Simulation summary

low-density non-crystalline InGaZnO$_{4}$ (mass density 4.75 g/cm³), O atom (neighbours Ga at 1.84 Å (which has 3 O), In at 2.12 Å (5 O), In at 2.13 Å (6 O); 2.94 Å from the defect) at an O vacancy (charge 0; the missing O was bonded to 2 Ga and 1 Zn; nearest metals Zn at 1.3 Å, Ga at 1.6 Å, Ga at 1.7 Å, Ga at 3.5 Å and In at 3.8 Å), 1 eV broadening, energies calibrated against the measured ZnO peak by r²SCAN with half a core hole (remark: such values missed their lab check; a learned potential made the glass) → oxygen K-edge XAS onset (0.25 Mb cross-section threshold) 531.59 eV, O K-edge XAS centroid (528–548 eV) 538.64 eV, E$_{peak}$ (O K-edge XAS, peak 1 of 4) 533.9 eV, O K-edge absorption peak energy (2nd of 4 peaks) 536.6 eV, energy position of peak 3 of 4 in the O K-edge absorption spectrum 538.2 eV, position of the 4th of 4 absorption peaks at the O K edge 540.3 eV